DFT results

When CsCu3Dy2S5 in Cmc21, no. 36 is calculated with r2SCAN, the formation energy is -1.5 eV/atom.

When trigonal As2Mg3 is calculated with r²SCAN, averaged at 300 K, the mean hole mass is 0.33 mₑ.

When C5Ta4Ti in I4/m, no. 87 is calculated with r2SCAN, the density is 12.64 g/cm³, the energy above competing phases is -2 meV/atom, the cohesive energy is 8.25 eV/atom and the states at Fermi level is 0.30 per eV per atom.

We ran r2SCAN on Sc2Cr3O12 in R-3 (remark: without LO-TO splitting) and found that its highest zone-center phonon frequency is 1061 cm-1.

We ran r²SCAN+rVV10 on ClO7TaW in P-1, no. 2 (remark: without LO-TO splitting) and found that its highest zone-center phonon frequency is 993 cm-1.

When BiInLi2S4 in P2/m, no. 10 is calculated with r2SCAN (remark: without LO-TO splitting), the highest zone-center phonon frequency is 291 cm-1.

We ran a learned potential, on a structure that the potential relaxed and DFT didn't on AuHfSi in Pnma, no. 62 and found that its volume by a learned potential, on a structure that it relaxed and DFT didn't is 16.76 Å³ per atom, its formation energy by a learned potential, on a structure that it relaxed and DFT didn't is -0.594 eV per atom and its energy above rivals by a learned potential, on a structure that it relaxed and DFT didn't is 14 meV per atom.

Experiment gives ILi (Fm-3m) a static permittivity of 16.85. We ran r²SCAN+rVV10 on hexagonal ILi and found that its static dielectric constant is 5.